First-principles data

We ran r²SCAN+rVV10 on the (101̄7) face of Ba₂CuO₂I (space group No. 166) and found that its surface energy is 0.50 J/m².

When the (011̄2) face of RhF₃ (space group No. 167) (another termination) is calculated with r²SCAN+rVV10 (remark: may be polar), the surface energy is 1.51 J/m².

We ran r²SCAN+rVV10 on the (103) face of BaPdSn₃ (space group No. 107) and found that its surface energy is 0.86 J/m².

When the (01-12) surface of PdCu2 (space group P-3m1) is calculated with DFT (PBE), the surface energy is 1.43 J/m².

We ran DFT (r2SCAN) on the (101) face of tetragonal LaPt₂Ge₂ and found that its surface energy is 1.19 J/m².

We ran r²SCAN+rVV10 on the (100) face of LuHfH₄ (space group No. 123) and found that its surface energy is 1.86 J/m².

We ran DFT (LDA) on the (010) surface of LiSrPd4 (space group Cmmm) and found that its surface energy is 1.12 J/m².

When the (0001) face of Ti₂InB₂ (space group No. 187) is calculated with DFT (r2SCAN), the surface energy is 1.83 J/m².

We ran DFT (r2SCAN) on the (101) face of rutile MgF₂ and found that its surface energy is 0.90 J/m².

We ran r²SCAN+rVV10 on the (001) face of ThZr₃Bi (space group No. 139) and found that its surface energy is 1.31 J/m².

We ran r²SCAN+rVV10 on the (111) surface of ThRh3 (space group Pm-3m) and found that its surface energy is 2.10 J/m².

When the (100) surface of Ba2Si (space group Pnma) is calculated with r²SCAN+rVV10, the surface energy is 0.62 J/m².